SrMgS2O8 (space group R-3), N substituting for O (3-fold site), 1 in 24 by DSH (remark: doubtful) -> theoretical widest gap near the Fermi level 6.007 eV